Relaxed structures from a DFT study of interstitial N near the interface of SiO2 on Si3N4

They can include metastable forms and reference structures, such as a clean host or a free molecule. Learned potentials proposed many of the starting structures, and made any amorphous part.

A periodic cell (H11N82O75Si97, charge -3), relaxed in r2SCAN:
265
Lattice="11.3 0 0 0 11.3 0 0.0291 0.0511 25.4063" pbc="T T T"
O 6.242 10.134 0.172
N 1.749 6.51 0.346
Si 6.821 8.617 0.277
Si 3.178 9.744 0.33
N 10.658 7.879 0.43
O 10.312 10.623 0.415
Si 9.645 2.884 0.456
O 8.808 5.939 0.487
O 4.918 5.937 0.797
N 4.135 8.376 0.843
N 1.617 9.297 0.858
Si 0.907 2.123 0.989
Si 6.041 4.801 1.093
N 3.74 11.161 1.093
Si 3.36 3.786 1.237
O 11.039 3.226 1.265
Si 5.485 10.945 1.306
O 2.427 2.469 1.448
Si 9.903 6.631 1.408
N 8.319 2.925 1.474
N 6.219 1.08 1.606
N 4.971 3.51 1.69
N 6.575 7.954 1.866
N 11.15 5.607 2.035
Si 1.479 6.146 1.954
Si 10.384 11.106 1.999
N 0.444 0.955 2.179
Si 7.778 1.443 2.213
N 2.626 4.91 2.3
Si 4.994 8.44 2.394
N 8.886 0.297 2.511
N 7.009 5.238 2.486
Si 1.261 9.199 2.561
Si 5.465 2.181 2.695
N 5.156 10.079 2.823
Si 7.941 3.834 2.863
N 10.978 9.745 2.888
Si 3.707 11.045 2.871
Si 7.345 6.887 2.963
N 9.085 7.098 2.953
N 1.497 7.553 3.08
H 10.263 9.053 3.08
Si 10.926 4.603 3.406
N 6.955 2.537 3.494
H 3.514 7.021 3.52
N 2.334 10.211 3.494
N 4.218 1.295 3.604
N 4.37 7.513 3.72
H 9.656 1.168 3.811
Si 0.604 1.722 3.809
N 0.843 3.447 3.782
N 9.437 3.883 3.751
Si 2.342 4.253 3.843
N 10.399 1.352 4.526
Si 9.62 6.691 4.562
N 6.791 7.34 4.617
N 2.405 5.683 4.726
N 11.137 5.999 4.663
Si 1.305 6.919 4.713
N 1.882 1.154 4.901
N 3.392 3.527 4.999
Si 3.459 1.862 5.08
Si 1.842 10.726 5.076
H 7.388 2.45 5.205
N 8.428 5.522 5.213
Si 5.209 7.201 5.173
Si 9.034 3.97 5.455
N 0.302 10.378 5.704
Si 10.27 0.31 5.799
N 9.231 7.765 5.886
N 8.037 2.689 5.982
Si 3.274 4.981 5.955
Si 7.755 6.822 5.958
N 4.828 5.663 6.052
N 1.825 7.692 6.222
N 3.04 10.14 6.222
H 10.906 4.889 6.333
N 8.91 10.673 6.304
H 5.533 10.677 6.396
N 10.213 4.212 6.641
N 5.034 8.275 6.577
N 4.137 1.525 6.67
Si 3.319 8.522 6.795
Si 9.269 9.071 6.913
Si 4.256 11.122 6.942
N 10.726 0.838 7.344
N 2.24 5.156 7.377
Si 5.761 5.261 7.45
N 6.965 6.55 7.441
Si 0.343 10.62 7.393
Si 7.452 2.48 7.555
N 6.039 3.533 7.668
Si 1.799 6.784 7.74
N 7.666 9.16 7.777
Si 7.966 10.889 7.758
N 6.779 0.856 7.926
Si 6.295 8.135 7.866
N 10.738 9.279 7.99
Si 4.652 2.529 8.067
N 1.619 0.185 8.17
Si 10.247 3.768 8.245
N 0.578 3.13 8.326
N 3.138 7.677 8.334
Si 0.521 1.468 8.442
N 8.907 2.705 8.537
Si 1.945 4.051 8.638
N 4.206 10.823 8.682
N 3.251 3.072 8.876
N 4.866 5.526 8.87
N 0.569 6.943 8.967
Si 5.647 0.351 9.229
N 8.854 11.165 9.209
Si 0.234 8.598 9.323
Si 2.596 10.949 9.443
Si 4.268 7.006 9.451
N 5.584 8.141 9.484
Si 9.392 1.455 9.619
N 10.217 4.837 9.596
H 5.231 4.963 9.63
N 5.082 1.839 9.7
N 1.7 9.53 9.89
N 11.078 1.24 10.012
H 9.339 4.876 10.092
N 1.702 4.818 10.179
Si 0.238 5.724 10.219
N 6.441 10.64 10.316
Si 3.563 2.285 10.408
N 2.417 0.978 10.684
Si 8.028 11.168 10.692
N 10.911 8.68 10.921
Si 5.845 9.128 10.859
N 8.427 1.563 11.023
N 3.859 6.482 11.053
H 8.805 7.047 11.051
Si 0.652 0.835 11.413
Si 2.922 5.01 11.362
Si 1.191 9.191 11.489
N 3.706 3.481 11.681
Si 9.98 7.533 11.787
N 11.16 6.234 11.861
O 7.024 8.709 11.937
N 4.452 9.169 11.939
N 8.695 10.713 12.232
Si 3.771 7.619 12.341
N 0.989 10.651 12.312
N 2.04 7.977 12.405
Si 9.088 1.118 12.518
N 10.77 1.521 12.647
O 2.223 5.386 12.796
O 5.678 4.729 12.916
Si 1.15 6.592 12.963
Si 7.44 9.894 13.017
N 6.101 11.03 13.053
Si 4.587 3.522 13.207
N 9.618 8.162 13.333
Si 4.612 10.235 13.344
O 5.479 2.225 13.516
H 10.193 8.976 13.531
O 3.287 11.152 13.562
O 8.08 1.579 13.727
N 4.695 7.032 13.758
Si 1.733 10.717 13.847
Si 6.046 5.937 13.931
O 7.495 6.73 13.918
Si 6.531 1.117 13.963
O 1.315 2.88 14.016
Si 0.129 1.811 14.184
O 3.664 3.708 14.539
O 0.842 6.897 14.532
Si 8.445 7.923 14.559
O 0.867 0.452 14.695
O 1.653 9.366 14.688
N 7.584 9.421 14.671
N 4.861 9.523 14.918
O 10.339 2.182 15.302
Si 2.258 3.305 15.302
O 6.217 5.134 15.343
Si 4.566 7.884 15.264
O 6.391 0.525 15.481
Si 1.597 7.975 15.503
Si 6.296 10.18 15.651
O 3.112 7.545 15.85
O 9.18 7.744 15.972
O 1.491 4.46 16.073
O 2.436 1.913 16.211
O 5.724 7.39 16.32
Si 6.412 5.95 16.734
O 10.627 5.781 16.793
Si 10.466 2.059 16.927
O 0.922 8.264 16.929
Si 9.424 6.74 17.238
O 0.161 0.843 17.297
Si 1.773 0.909 17.347
O 7.925 6.056 17.302
O 6.175 9.977 17.253
O 2.115 10.595 17.412
O 9.004 1.752 17.489
O 11.16 3.318 17.548
Si 0.494 4.829 17.496
O 5.55 5.17 17.811
Si 1.401 9.296 18.112
O 1.894 5.437 18.23
O 4.703 2.818 18.429
O 9.756 7.541 18.61
O 7.047 0.635 18.717
O 2.338 1.538 18.728
O 7.271 3.268 18.663
Si 5.948 10.781 18.656
Si 8.063 1.869 18.783
Si 5.811 3.936 18.808
O 4.526 0.217 18.878
O 11.297 9.652 18.854
O 2.471 8.591 19.13
Si 3.87 1.668 19.209
O 11.093 5.063 19.211
Si 10.102 8.798 19.576
Si 1.269 5.296 19.744
O 8.662 9.518 19.783
O 6.114 9.725 19.875
O 8.873 1.727 20.167
O 5.716 4.572 20.267
O 4.12 6.71 20.328
O 1.972 4.008 20.437
Si 2.789 7.646 20.432
O 1.549 6.629 20.647
O 3.873 2.144 20.753
Si 7.422 9.667 20.838
O 10.652 8.65 21.11
Si 4.912 5.587 21.226
Si 8.863 0.832 21.527
Si 3.015 3.341 21.457
O 7.602 11.106 21.566
O 10.21 11.241 21.557
O 2.996 8.585 21.74
O 3.921 4.571 22.028
O 7.297 8.521 21.953
O 5.921 6.326 22.203
Si 10.848 9.893 22.167
O 1.118 10.267 22.37
O 10.933 3.169 22.507
O 2.224 2.616 22.642
O 8.236 4.418 22.674
O 8.768 1.815 22.783
Si 9.359 3.328 23.009
Si 6.905 7.321 23
Si 2.205 9.237 22.98
Si 0.96 3.223 23.443
O 10.139 9.483 23.549
O 1.297 4.842 23.648
O 8.241 6.65 23.568
O 1.279 8.16 23.777
O 3.617 6.604 23.994
O 3.208 9.873 24.088
Si 8.313 5.19 24.385
N 6.058 7.807 24.416
Si 2.45 5.569 24.532
N 9.543 3.962 24.572
O 0.923 2.218 24.748
O 3.233 4.277 25.111
O 6.846 4.712 25.069
Si 4.652 7.184 25.142
Si 9.885 9.292 25.136
O 8.371 8.902 25.349
H 9.783 1.559 25.363
Si 1.008 8.014 25.372

A periodic cell (H11N82O75Si97, charge -3), relaxed in r2SCAN:
265
Lattice="11.3 0 0 0 11.3 0 0.0291 0.0511 25.4063" pbc="T T T"
O 6.271 10.176 0.191
Si 6.874 8.661 0.284
Si 3.199 9.781 0.331
N 1.716 6.526 0.373
N 10.651 7.948 0.412
O 10.286 10.718 0.363
Si 9.648 3.263 0.472
O 4.938 6.007 0.876
N 4.165 8.43 0.866
N 1.639 9.329 0.852
Si 0.97 2.149 0.995
O 11.139 3.314 1.097
N 3.764 11.205 1.085
Si 6.054 4.898 1.24
Si 3.378 3.845 1.307
Si 5.516 11.015 1.311
O 2.467 2.513 1.527
Si 9.719 6.696 1.455
N 6.236 1.174 1.594
N 8.394 3.083 1.552
N 4.99 3.601 1.79
N 6.635 8.038 1.895
Si 1.406 6.178 1.985
Si 10.387 11.169 1.973
N 11.083 5.666 2.114
N 0.424 1.038 2.182
Si 7.806 1.562 2.185
N 2.6 4.968 2.321
N 8.889 0.385 2.439
Si 5.038 8.509 2.415
N 7.049 5.345 2.59
Si 1.261 9.246 2.554
Si 5.487 2.234 2.738
N 10.976 9.809 2.849
N 5.183 10.153 2.83
Si 3.719 11.096 2.871
Si 7.971 3.932 2.966
Si 7.428 7.017 3.047
N 1.478 7.607 3.102
H 10.27 9.107 3.06
N 9.131 7.3 3.18
N 6.987 2.594 3.51
Si 10.921 4.712 3.51
H 3.536 7.097 3.511
N 2.338 10.266 3.484
N 4.234 1.338 3.623
N 4.397 7.575 3.731
H 9.643 1.21 3.812
Si 0.584 1.783 3.826
N 0.821 3.505 3.809
N 9.456 3.941 3.846
Si 2.324 4.308 3.862
N 10.384 1.365 4.53
N 2.416 5.742 4.741
Si 9.638 6.766 4.715
Si 1.313 6.977 4.737
N 6.8 7.418 4.695
N 11.151 6.053 4.772
N 1.873 1.197 4.901
N 3.379 3.57 5.011
Si 3.45 1.906 5.089
Si 1.837 10.768 5.072
H 7.407 2.475 5.244
Si 5.208 7.255 5.202
N 8.417 5.56 5.308
Si 9.032 4.014 5.533
N 0.3 10.401 5.705
Si 10.255 0.325 5.806
N 8.044 2.713 6.028
Si 3.271 5.022 5.968
Si 7.738 6.859 6.042
N 4.824 5.704 6.074
N 9.235 7.754 6.077
N 3.032 10.177 6.223
N 1.82 7.736 6.251
N 8.898 10.689 6.333
H 10.923 4.908 6.394
H 5.531 10.72 6.386
N 5.012 8.321 6.611
N 4.128 1.56 6.678
N 10.227 4.233 6.697
Si 3.303 8.563 6.825
Si 4.253 11.155 6.938
Si 9.251 9.108 7.011
N 10.725 0.864 7.342
N 2.227 5.179 7.387
Si 0.343 10.646 7.395
Si 5.74 5.294 7.481
N 6.928 6.587 7.508
Si 7.44 2.513 7.593
N 6.029 3.565 7.694
Si 1.788 6.806 7.754
N 7.627 9.21 7.83
Si 7.938 10.93 7.771
N 6.757 0.892 7.945
Si 6.263 8.175 7.902
N 10.738 9.329 8.032
Si 4.644 2.553 8.081
N 1.616 0.204 8.179
Si 10.242 3.785 8.294
N 0.572 3.145 8.368
N 3.121 7.698 8.359
Si 0.512 1.483 8.452
N 8.897 2.728 8.578
Si 1.939 4.073 8.651
N 4.201 10.841 8.679
N 3.241 3.088 8.89
N 4.828 5.536 8.892
N 0.555 6.961 8.98
Si 5.632 0.369 9.244
N 8.831 11.193 9.221
Si 0.237 8.619 9.342
Si 2.594 10.96 9.446
Si 4.244 7.019 9.473
N 5.552 8.16 9.51
Si 9.382 1.47 9.646
N 10.21 4.852 9.64
H 5.194 4.973 9.65
N 5.07 1.856 9.715
N 1.705 9.541 9.905
N 11.069 1.234 10.017
H 9.338 4.89 10.145
N 1.699 4.84 10.193
Si 0.235 5.743 10.236
N 6.418 10.659 10.34
Si 3.549 2.295 10.417
N 2.412 0.981 10.691
Si 8.009 11.181 10.705
N 10.917 8.691 10.94
Si 5.827 9.141 10.875
N 8.416 1.571 11.052
N 3.849 6.482 11.073
H 8.807 7.065 11.055
Si 0.655 0.823 11.406
Si 2.915 5.011 11.38
Si 1.201 9.19 11.503
N 3.695 3.48 11.696
Si 9.982 7.544 11.796
N 11.156 6.244 11.877
O 7.01 8.705 11.94
N 4.437 9.168 11.953
N 8.686 10.707 12.237
N 1.001 10.648 12.322
Si 3.768 7.613 12.356
N 2.039 7.974 12.428
Si 9.086 1.107 12.535
N 10.772 1.506 12.628
O 2.214 5.379 12.815
O 5.685 4.71 12.895
Si 1.145 6.588 12.977
Si 7.435 9.882 13.021
N 6.092 11.014 13.076
Si 4.594 3.509 13.209
N 9.615 8.165 13.342
Si 4.598 10.223 13.354
O 5.489 2.214 13.525
H 10.181 8.983 13.545
O 3.28 11.146 13.596
O 8.086 1.547 13.761
N 4.698 7.003 13.758
O 1.413 2.794 13.937
Si 6.052 5.913 13.914
O 7.496 6.711 13.905
Si 1.726 10.7 13.863
Si 6.529 1.098 13.984
Si 0.168 1.8 14.135
O 0.833 6.878 14.547
O 3.689 3.698 14.559
Si 8.439 7.905 14.556
O 0.83 0.422 14.699
O 1.645 9.352 14.713
N 7.576 9.399 14.673
N 4.846 9.481 14.908
O 10.403 2.273 15.223
Si 2.278 3.231 15.274
O 6.23 5.088 15.314
Si 4.565 7.842 15.265
O 6.369 0.494 15.499
Si 1.596 7.951 15.51
Si 6.274 10.144 15.628
O 3.11 7.509 15.849
O 9.166 7.703 15.97
O 1.418 4.313 16.051
O 2.45 1.839 16.185
O 5.709 7.321 16.324
O 10.615 5.701 16.726
Si 6.411 5.883 16.716
Si 10.417 2.042 16.833
O 0.933 8.212 16.947
O 0.119 0.838 17.244
O 8.883 1.693 17.168
Si 9.425 6.658 17.195
O 6.104 9.877 17.213
Si 1.735 0.873 17.322
O 7.923 5.988 17.286
O 2.07 10.562 17.418
Si 0.451 4.748 17.471
O 11.015 3.281 17.586
O 5.573 5.065 17.79
Si 1.407 9.245 18.125
O 1.882 5.358 18.162
O 4.728 2.727 18.432
Si 8.043 1.724 18.535
O 6.962 0.551 18.577
O 9.824 7.4 18.574
Si 5.879 10.679 18.606
O 2.316 1.51 18.697
O 7.302 3.154 18.655
Si 5.846 3.842 18.797
O 4.472 0.123 18.892
O 11.302 9.556 18.882
O 2.513 8.57 19.133
Si 3.848 1.597 19.19
O 11.098 5.045 19.192
Si 10.126 8.641 19.558
O 9.066 1.376 19.721
Si 1.287 5.258 19.689
O 8.642 9.282 19.698
O 6.075 9.582 19.787
O 5.772 4.512 20.253
O 4.176 6.657 20.285
O 1.968 3.96 20.384
Si 2.846 7.6 20.415
O 1.605 6.58 20.595
O 3.852 2.08 20.732
Si 7.397 9.487 20.723
Si 8.951 0.593 21.126
O 10.647 8.479 21.103
Si 4.926 5.517 21.194
O 7.646 10.954 21.333
O 10.304 11.061 21.335
Si 2.997 3.291 21.411
O 3.08 8.49 21.755
O 7.255 8.411 21.907
O 3.917 4.512 21.976
Si 10.917 9.773 22.086
O 8.736 1.685 22.228
O 5.893 6.226 22.247
O 1.186 10.16 22.253
O 2.2 2.574 22.589
O 10.903 3.168 22.745
O 8.272 3.981 23.043
Si 6.846 7.281 23.011
Si 2.266 9.183 22.966
Si 9.369 2.783 23.17
Si 1.031 3.175 23.516
O 8.179 6.502 23.51
O 10.21 9.54 23.503
O 1.358 4.795 23.696
O 1.316 8.144 23.776
O 3.636 6.614 24.053
O 3.235 9.869 24.076
Si 8.183 5.064 24.255
N 6.08 7.812 24.443
Si 2.463 5.582 24.595
N 9.449 2.12 24.714
O 1.114 2.122 24.772
H 9.511 1.125 24.876
O 9.576 4.704 25.019
Si 9.918 9.34 25.094
O 3.284 4.308 25.17
O 6.887 4.807 25.211
Si 4.662 7.223 25.192
O 8.374 8.976 25.173
Si 0.998 8.042 25.377

A periodic cell (H11N82O75Si97, charge +1), relaxed in HSE06:
265
Lattice="11.3 0 0 0 11.3 0 0.0291 0.0511 25.4063" pbc="T T T"
O 8.407 9.078 0.026
O 8.596 6.364 0.068
O 6.194 10.138 0.087
Si 6.87 8.665 0.208
N 10.648 8.024 0.296
Si 3.217 9.711 0.311
O 10.601 10.714 0.28
N 1.65 6.434 0.387
Si 9.689 2.271 0.709
O 5.054 5.903 0.783
N 4.171 8.334 0.83
N 1.679 9.237 0.895
O 11.145 2.952 1.011
Si 1.211 2.014 1.075
Si 6.185 4.765 1.055
Si 9.659 6.941 1.116
N 3.766 11.136 1.103
N 8.355 3.111 1.303
Si 3.543 3.825 1.318
Si 5.505 10.921 1.282
N 6.316 1.019 1.634
O 2.599 2.561 1.702
N 5.144 3.494 1.708
N 10.342 5.457 1.681
N 9.311 0.887 1.829
N 6.623 7.979 1.795
Si 10.671 11.156 1.879
Si 1.687 6.182 2.036
Si 7.819 1.609 2.08
N 0.757 0.86 2.226
N 0.107 5.266 2.26
N 2.807 4.954 2.367
N 7.181 5.288 2.388
Si 5.035 8.419 2.371
Si 1.317 9.198 2.586
Si 5.57 2.149 2.731
Si 8.125 3.912 2.811
N 9.126 7.237 2.808
N 10.996 9.773 2.822
N 5.216 10.052 2.798
Si 7.367 6.936 2.929
Si 3.769 11.012 2.895
H 10.262 9.088 2.955
N 1.467 7.535 3.109
N 7.123 2.564 3.406
H 3.725 6.787 3.455
N 2.415 10.142 3.529
N 4.346 1.259 3.631
N 4.42 7.476 3.691
N 9.547 3.739 3.831
Si 11.079 4.405 3.774
Si 0.802 1.576 3.869
N 1.011 3.294 3.89
Si 2.484 4.177 3.869
H 9.832 1.857 4.12
N 10.531 1.198 4.433
Si 9.662 6.726 4.43
N 11.17 5.975 4.607
N 6.834 7.386 4.558
N 2.421 5.604 4.745
Si 1.382 6.881 4.762
N 2.046 1.055 4.942
N 3.528 3.489 5.023
N 8.446 5.555 4.985
Si 3.593 1.817 5.131
Si 1.948 10.642 5.137
H 7.465 2.411 5.196
Si 5.264 7.192 5.167
Si 8.988 4.033 5.502
N 0.367 10.348 5.677
Si 10.32 0.242 5.773
N 9.306 7.745 5.787
Si 7.814 6.832 5.872
N 8.073 2.692 5.975
Si 3.346 4.956 5.985
N 4.898 5.646 6.011
N 1.893 7.646 6.233
N 3.113 10.077 6.271
N 8.947 10.633 6.259
H 5.586 10.616 6.44
H 10.491 5.339 6.606
N 5.1 8.234 6.569
N 4.225 1.48 6.7
N 10.023 4.459 6.759
Si 3.397 8.471 6.831
Si 9.33 9.04 6.871
Si 4.318 11.079 6.996
N 10.756 0.804 7.301
N 2.322 5.132 7.384
Si 5.83 5.232 7.421
N 7.054 6.504 7.352
Si 0.384 10.596 7.388
Si 7.482 2.444 7.565
N 6.08 3.504 7.649
N 7.739 9.105 7.717
Si 8.014 10.847 7.748
Si 1.864 6.747 7.772
N 6.827 0.823 7.92
Si 6.376 8.081 7.852
N 10.784 9.232 7.935
N 1.657 0.186 8.133
Si 4.695 2.51 8.098
N 0.576 3.146 8.214
Si 10.242 3.785 8.288
N 3.201 7.645 8.346
Si 0.55 1.473 8.389
N 8.953 2.665 8.498
Si 1.963 4.022 8.63
N 4.238 10.804 8.716
N 4.955 5.509 8.842
N 3.27 3.039 8.875
N 0.597 6.903 8.941
Si 5.689 0.336 9.244
N 8.918 11.11 9.18
Si 0.252 8.563 9.3
Si 2.608 10.941 9.435
Si 4.347 6.974 9.45
N 5.671 8.098 9.459
Si 9.438 1.411 9.572
N 10.233 4.819 9.645
H 5.324 4.941 9.596
N 5.114 1.826 9.708
N 1.698 9.518 9.849
N 11.119 1.252 9.949
H 9.421 4.745 10.24
N 1.726 4.792 10.161
Si 0.267 5.706 10.227
N 6.506 10.607 10.279
Si 3.581 2.264 10.42
N 2.425 0.964 10.663
Si 8.087 11.138 10.671
Si 5.905 9.104 10.839
N 10.918 8.646 10.886
N 8.465 1.538 10.957
N 3.892 6.46 11.03
H 8.816 7.002 11.055
Si 2.95 4.994 11.347
Si 0.668 0.837 11.361
Si 1.186 9.187 11.455
N 3.686 3.45 11.703
Si 9.988 7.51 11.78
N 11.193 6.23 11.852
O 7.083 8.724 11.92
N 4.501 9.147 11.889
N 8.736 10.736 12.229
Si 3.787 7.618 12.307
N 0.959 10.654 12.256
N 2.062 7.994 12.379
Si 9.104 1.152 12.476
N 10.809 1.58 12.571
O 2.258 5.399 12.77
O 5.606 4.731 12.942
Si 1.183 6.601 12.935
Si 7.46 9.928 12.994
N 6.113 11.054 13
Si 4.535 3.522 13.255
N 9.624 8.143 13.327
Si 4.638 10.233 13.284
H 10.203 8.949 13.536
O 3.291 11.116 13.464
O 8.052 1.639 13.634
O 5.417 2.229 13.578
N 4.664 7.05 13.748
Si 1.735 10.744 13.769
Si 6.526 1.139 13.926
Si 6.014 5.956 13.92
O 7.461 6.744 13.896
Si 0.127 1.876 14.117
O 1.152 3.111 14.211
O 0.873 6.884 14.508
Si 8.413 7.937 14.52
O 0.977 0.581 14.589
O 3.592 3.722 14.6
O 1.556 9.427 14.65
N 7.577 9.441 14.64
N 4.862 9.556 14.872
O 10.234 2.097 15.16
Si 4.533 7.931 15.231
O 6.192 5.166 15.333
O 6.415 0.533 15.439
Si 2.232 3.316 15.416
Si 1.558 8.033 15.447
Si 6.294 10.2 15.616
O 3.072 7.644 15.837
O 9.102 7.786 15.968
O 2.399 1.909 16.253
O 5.668 7.433 16.303
O 1.545 4.413 16.446
Si 6.338 5.998 16.708
Si 10.219 2.006 16.764
O 10.518 5.848 16.824
O 0.819 8.274 16.851
O 8.725 1.611 17.159
Si 9.297 6.813 17.238
O 6.145 10.006 17.231
O 0.06 0.995 17.271
O 7.83 6.106 17.332
Si 1.666 0.935 17.374
O 10.569 3.407 17.437
Si 0.211 4.697 17.368
O 1.945 10.615 17.475
O 5.446 5.204 17.752
Si 1.172 9.301 18.064
O 4.641 2.869 18.382
Si 7.944 1.866 18.537
O 7.232 3.318 18.587
Si 5.822 10.833 18.593
O 4.37 0.231 18.725
O 6.832 0.755 18.7
O 2.235 1.608 18.736
Si 5.763 3.981 18.738
O 9.644 7.536 18.662
O 11.034 9.747 18.668
O 0.557 5.081 18.885
Si 3.802 1.697 19.12
O 2.009 8.459 19.191
Si 9.95 8.892 19.512
O 9.014 1.621 19.714
O 8.53 9.609 19.758
O 6.009 9.918 19.924
O 3.695 6.556 20.113
O 5.692 4.703 20.18
Si 2.407 7.497 20.442
Si 0.684 4.991 20.483
O 3.892 2.153 20.668
O 1.781 3.833 20.74
Si 7.348 9.906 20.834
O 1.216 6.475 20.906
Si 4.72 5.677 21.023
O 10.604 8.836 21.015
Si 8.961 1.071 21.228
O 10.611 4.57 21.291
O 7.689 0.07 21.491
O 10.275 0.175 21.53
Si 3.091 3.278 21.498
O 2.82 8.449 21.705
O 3.925 4.598 21.944
O 5.536 6.73 21.91
O 7.214 8.774 21.992
O 8.933 2.457 22.078
Si 10.833 10.063 22.071
O 1.106 10.295 22.392
Si 10.015 3.605 22.479
O 2.635 2.492 22.812
Si 6.678 7.452 22.768
O 11.245 2.729 23.042
O 7.851 6.348 22.98
Si 2.163 9.209 22.957
O 10.043 9.634 23.422
Si 1.386 2.958 23.685
O 9.338 4.439 23.716
O 1.424 4.636 23.777
O 1.258 8.146 23.797
O 3.628 6.575 24.085
O 3.2 9.809 24.07
Si 8.167 5.415 24.264
N 6.13 7.784 24.373
Si 2.499 5.514 24.611
H 9.617 1.874 24.733
O 1.517 1.906 24.917
O 6.898 4.663 24.962
Si 9.941 9.477 25.006
O 3.34 4.261 25.201
Si 4.733 7.159 25.15
Si 1.027 8.009 25.379
